Calculated properties

According to SCAN+rVV10, Cd replacing Cu in Cu₂Sc₂Ba₃O₅S₂ [I4/mmm] (1 out of 4) has a M_tot per cell of 0.999 Bohr magnetons and a highest spin magnetic moment among all atomic sites of 0.199 Bohr magnetons. At the rVV10 level, Sc₂SeSTe [Cm] shows a calculated bandgap of 0.25 eV. At the PBEsol level, Bi₂Si₃O₉ [P6₃/m] shows an a of 6.804 Å and a c-axis length of 9.594 Å. At the HSE06 level, a neutral vacant O site (next to 2 Mn and 2 Nb) in niobium manganese oxide Nb₆Mn₃O₁₁ [P-3m1] (40-atom host supercell) (remark: not the ground state) shows a calculated largest E_g near the Fermi energy of 0.925 eV, a calculated energy gap between occupied and unoccupied states of 0.925 eV, a M_tot per cell of 30 Bohr magnetons and a highest spin magnetic moment among all atomic sites of 4.413 Bohr magnetons. At the HSE06 level, the (110) facet of intermetallic Sc₂AgGa [P4/mmm] (film thickness 4.7 Å) (remark: doubtful: it includes the strain energy of another functional's geometry) shows a surface energy γ of 1.23 J/m^2. According to PBEsol+DMFT, the (10-10) facet of intermetallic Y₃CoAl₃Sn₂ [P-62m] (film thickness 6.2 Å) has a maximum long-time d-shell magnetic moment in the paramagnetic phase of 0.218 Bohr magnetons, a maximum instantaneous local moment of a d shell of 1.430 Bohr magnetons and a quasiparticle mass renormalisation of 1.116. At the PBEsol level, MgCdZnSe3 [Imm2] shows a bulk modulus of 54 GPa. At the BEEF-vdW level, the (11-20) facet of titanium bismuth selenide TiBiSe₂ [P-6m2] (film thickness 7.0 Å) shows an E_vac − E_F of 4.43 eV.